First-principles data

AuGeP2 (I-42d) by DFT-r2SCAN → cell volume per atom 20.7 A^3/atom
PdAuCuSn4 (P2/m) by DFT-HSE06 → cell volume per atom 21.8 A^3/atom
MgZn3STe3 (Pm) by SOGGA → cell volume per atom 26.4 A^3/atom
CsTl2NbTe3Se (Cm) by PET-OMat-S (machine-learned potential) → cell volume per atom 40.3 A^3/atom
YNbN2 (P63/mmc) by DFT-PBEsol → cell volume per atom 11.9 A^3/atom
Mo3Sb (Pm-3n) by SevenNet-0 (machine-learned potential) → cell volume per atom 16.7 A^3/atom
WPd6Ga (P4/mmm) by DFT-r2SCAN → cell volume per atom 14.8 A^3/atom
Ti2V2Cu (Fmmm) by DFT-r2SCAN → cell volume per atom 14.3 A^3/atom
Zn2CdO3 (Cmc21) by DFT-r2SCAN → cell volume per atom 13.1 A^3/atom
BaPdP (P-6m2) by DFT-PBEsol → cell volume per atom 23.5 A^3/atom
Sr2MoO4 (Fmmm) by AM05 → cell volume per atom 13.9 A^3/atom
Mg2Sc2Pd3Pt9 (I4/mmm) by MACE-MPA-0 (machine-learned potential) → cell volume per atom 16.0 A^3/atom
Ti3Se3S2Te (Cm) by r²SCAN+D3(BJ) → cell volume per atom 22.0 A^3/atom
KLi2As (Pmmn) by DFT-PBEsol → cell volume per atom 23.0 A^3/atom
IrPt8 (I4/mmm) by DFT-r2SCAN → cell volume per atom 15.2 A^3/atom
Ba2TeSe (P4/mmm) by MS-PBEl → cell volume per atom 35.6 A^3/atom